Calculated properties

bare (0001) face of cobalt, MoCl5 adsorbed on a full inhibitor layer of acetylacetone (enol) (bound by Hacac → C5H7O2* + ½ H2; 2.7 per nm²), less one molecule per cell,, slab cell with a surface area of 1.47 nm² / r2SCAN+rVV10 (remark: the inhibitors move aside, over an unknown barrier) / minimum Cl(molecule)–Co(surface) distance: 2.35 Å / minimum Mo(molecule)–Co(surface) distance: 2.37 Å / height of the precursor's Mo relative to the undisturbed layer's topmost non-H atom: -1.0 Å / net Bader charge on the adsorbed molecule: -1.63 e